* ordered Cd₀.₅Hg₀.₅Te (space group #115): PET-OMAD-S (machine-learned potential) average κ_L at room temperature 1.241 W m⁻¹ K⁻¹, κ_L perpendicular to c at room temperature 1.257 W m⁻¹ K⁻¹, lattice contribution to the c-axis thermal conductivity at room temperature 1.210 W m⁻¹ K⁻¹, average κ_L at room temperature (isotopically pure) 1.245 W m⁻¹ K⁻¹
* Zr₃Te (space group #123): r2SCAN bulk resistivity × MFP, c direction 10.89 10⁻¹⁶ Ω m²
* Mo₂Si₃C₅ (space group #160), -1% biaxial strain in the (0001) plane: r2SCAN calculated energy band gap 0.00 eV
* YW2Si2C (space group P4/mmm): r2SCAN formation energy -0.40 eV per atom